Simulation summary

Task: estimate the r2SCAN-D4//PBE0-D3(BJ) result for gaseous [MoBr4]2 (remark: a ground state's spin is unsure).
Answer: energy of the broken-symmetry singlet relative to the quintet 2.5 kJ/mol

Task: estimate the r2SCAN-D4//PBE0-D3(BJ) result for gaseous [MoF4]2 (remark: a ground state's spin is unsure).
Answer: energy of the broken-symmetry singlet relative to the quintet 1.5 kJ/mol

Q: What does ωB97M-V//PBE0-D3(BJ) give for gaseous [Mo(OH)4]2 (remark: a ground state's spin is unsure)?
A: The energy of the broken-symmetry singlet relative to the quintet is 0.0 kJ/mol.